First-principles data

| Compound | Space group | Case | Functional | Result | experiment |
|---|---|---|---|---|---|
| HfZr<sub>2</sub>TiO<sub>8</sub> | #121 | +2% (001) biaxial strain | HSEsol | calculated smallest direct gap 5.138 eV | - |
| InAl<sub>3</sub>PSb<sub>3</sub> | #160 | - | DFT-r2SCAN | calculated smallest direct gap 0.667 eV | - |
| RbPt2Se3 | R-3m | on the lattice of CsPt2Se3 | r2SCANh | calculated smallest direct gap 1.809 eV | - |
| BeZn<sub>3</sub>SeTe<sub>3</sub> | #8 | - | DD-PBE0 | calculated smallest direct gap 1.939 eV | - |
| Ga4BAs5 | R3m | - | r2SCAN+D4 | calculated smallest direct gap 0.240 eV | - |
| Fr<sub>2</sub>TlInCl<sub>6</sub> | #225 | - | r2SCAN+SOC | calculated smallest direct gap 3.502 eV | - |
| GaAl<sub>2</sub>P<sub>2</sub>Sb | #119 | -1.2% strain applied along the [001] axis | DFT-r2SCAN | calculated smallest direct gap 1.296 eV | - |
| NaLiAg<sub>2</sub>HfS<sub>4</sub> | #111 | - | evGW0@r2SCAN | calculated smallest direct gap 3.954 eV | - |
| BaCaOS | P63mc | - | AM05 | calculated smallest direct gap 3.515 eV | - |
| Ge<sub>3</sub>Sn<sub>3</sub>Se<sub>2</sub>Te<sub>4</sub> | #12 | - | HISS | calculated smallest direct gap 0.539 eV; hole effective mass (harmonic mean over directions) 0.054 m₀ | - |
| PdTeO<sub>3</sub> | #11 | -1% (001) biaxial strain | rVV10 | calculated smallest direct gap 0.785 eV | - |
| spinel CdIn<sub>2</sub>O<sub>4</sub> | - | -2.4% (111) biaxial strain | DFT-HSE06 | calculated smallest direct gap 2.687 eV; E(ε) − E(0) 13.10 meV per atom; direction-averaged in-plane stress σ<sub>ip</sub> (positive for tension) -6.434 GPa | - |
| InSbCl6 | P312 | - | HSE06+D3 | calculated smallest direct gap 4.060 eV | - |
| M'-type LuTaO<sub>4</sub> | - | - | TPSS | calculated smallest direct gap 4.489 eV | - |
| CsCdInBr2Cl4 | C2 | - | DFT-PBEsol | calculated smallest direct gap 3.230 eV | - |
| 8H-ZnS | - | +0.8% (11-20) biaxial strain | vdW-DF-C09 | calculated smallest direct gap 2.158 eV | unstrained ZnS (8H, P63mc): band gap 3.83 eV |